Simulation summary

Formula & Space group & Method & α$_{direct}$ at λ = 589 nm [per μm] & Ideal solar conversion efficiency of a 0.5 micron thick PV cell without phonon-assisted absorption [%] \\
\hline
Pt2As2O7 & Fd-3m & r2SCAN shifted to the HSE06 gap & 0.00 & 15.3 \\